DFT results

CaF2-type PtAl2, arsenic-on-platinum substitution, 1 out of 16 by r2SCAN -> DOS near EF (about ±0.4 eV) 0.349 states/eV per atom
CaO2 in Pna2_1, (100) slab, 14.0 Å thick layer by HSE06 -> calculated smallest direct gap 3.905 eV
Ta2Nb3VN6 in P-6m2, lead-on-niobium substitution (site 2 of 2), 1 out of 12 by r2SCAN -> energy of substitution 7.08 eV
Li2TlI2Cl in I-42m by r2SCAN (remark: doubtful: the cell and its end members may not have kept one structure) -> energy relative to the composition-weighted average of Li2TlI3 and Li2TlCl3 in their P-4m2 forms 28.18 meV per atom
Ba2AuS3 in C2/m, bismuth-on-gold substitution, 1 out of 5 by WC -> DOS near EF (about ±0.4 eV) 0.115 states/eV per atom
BaNiGe, (001) film, about 8 Å thick (on the ordered crystal's own axes), with Sn for the outermost Ge by r2SCAN -> DOS near EF (about ±0.2 eV) 0.845 states/eV per atom
RuRhNiAl3 in P4mm by vdW-DF3-opt2 -> DOS near EF (about ±0.4 eV) 0.321 states/eV per atom
PtNiAl3 in P3m1, neutral Al vacancy (site 6 of 9), 45-atom cell by r2SCAN -> mean outward displacement of first-shell atoms from the defect site -0.049 angstrom, displacement d_max of the most displaced host atom 0.196 angstrom
Hf2ZrNi4Si4 in Immm by r2SCAN -> ΘD (elastic) 516.7 K
Ni4Pt4Cu in I4/mmm by SOGGA -> DOS near EF (about ±0.4 eV) 1.503 states/eV per atom, near-EF spin polarization -42.15 %, maximum local spin moment 0.677 Bohr magnetons
AgAuAl2O4 in P-6m2, Ge substituting for Al, 1 in 8 by MACE-MPA-0 (machine-learned potential) -> energy of substitution 3.78 eV
SrAg2SeTe in P3m1, neutral tellurium-on-selenium antisite, supercell size: 30 atoms, reference: pure elements by r2SCAN -> E_f 0.41 eV
RhInBi in F-43m by LDA -> DOS near EF (about ±0.2 eV) 0.449 states/eV per atom, average Fermi velocity 7.240 10⁵ m/s
V6AlFeN2 in Amm2 by HSE06 -> calculated energy gap 0.00 eV
MgTaPd6 in P4/mmm, manganese-on-magnesium substitution, 1 out of 4 by r2SCAN -> energy of substitution 0.52 eV
thortveitite (Sc2Si2O7), bismuth-on-silicon substitution, 1 out of 8 by DD-PBE0 -> calculated energy of the lowest unoccupied state relative to the highest occupied state 3.006 eV, net spin magnetization integrated over the cell 1 Bohr magnetons, maximum local spin moment 0.362 Bohr magnetons
L12 Au3Cu, chromium-on-gold substitution, 16.7% Cr doping by mBEEF -> DOS near EF (about ±0.4 eV) 0.303 states/eV per atom, near-EF spin polarization -4.28 %, net spin magnetization integrated over the cell 4.561 Bohr magnetons, maximum local spin moment 3.968 Bohr magnetons
CoPt3Ni2 in C2/m, (100) slab, 6.5 Å thick layer by PBEsol+DMFT -> calculated energy gap 0.00 eV
La2FeZnC in P4/mmm by MACE-MPA-0 (machine-learned potential) -> bulk modulus K 75 GPa
In2BP3 in I-4m2, (100) slab, 7.5 Å thick layer by MACE-MPA-0 (machine-learned potential) -> surface energy γ 0.38 J/m²
ZrCu3 in P6_3/mmc, (0001) slab, 6.3 Å thick layer by r2SCAN -> avg. NN distance rNN 2.570 angstrom, film thickness t from the outermost nuclear positions 4.122 angstrom, smallest interatomic separation 2.522 angstrom
YFeB in P4/nmm, neutral B vacancy, 24-atom cell by HISS -> DOS near EF (about ±0.4 eV) 0.372 states/eV per atom, near-EF spin polarization -4.74 %, net spin magnetization integrated over the cell 12.83 Bohr magnetons, maximum local spin moment 2.319 Bohr magnetons
Ti2AlC MAX phase in P63/mmc by r2SCAN+SOC -> DOS near EF (about ±0.4 eV) 0.365 states/eV per atom
MgZnSe2 in I-42d, Sb substituting for Mg, 1 in 8 by DD-RSH-CAM (remark: doubtful) -> net spin magnetization integrated over the cell 0.499 Bohr magnetons, maximum local spin moment 0.230 Bohr magnetons
Sc2NbSi2 in P4/mbm, zirconium-on-scandium substitution, 1 out of 12 by r2SCAN -> DOS near EF (about ±0.4 eV) 0.731 states/eV per atom
KNaSr2Cl6 in R3, rubidium-on-potassium substitution, 1 out of 4 by PET-OMat-S (machine-learned potential) -> energy of substitution 0.05 eV
Zr2VN2 in C2/m, (110) surface, 12.3 Å film by PBEsol -> surface energy γ 2.84 J/m²
SrRhIrGe2 in I-4m2, neutral germanium-on-rhodium antisite, 25-atom supercell by WC -> DOS near EF (about ±0.4 eV) 0.389 states/eV per atom
AgCu8In3 in Cm, neutral indium vacancy (next to 1 Ag, 12 Cu and 3 In), supercell size: 36 atoms, reference: pure elements by HSE06 (remark: doubtful: it includes the strain energy of another functional's geometry) -> E_f 1.07 eV
Sr2MgAu in P4/mmm, (110) slab, 10.8 Å thick layer by LDA -> E_vac − EF 2.83 eV
Mn2RhGa in F-43m, neutral gallium-on-manganese antisite (next to 4 Mn and 4 Rh), supercell size: 32 atoms, reference: pure elements by r2SCAN (remark: not the ground state; doubtful: it includes the strain energy of another functional's geometry) -> E_f -0.14 eV
La3Ag3In in P-1, lead-on-silver substitution (next to 1 Ag, 1 In and 7 La), 1 out of 12 by r2SCAN -> DOS near EF (about ±0.4 eV) 1.010 states/eV per atom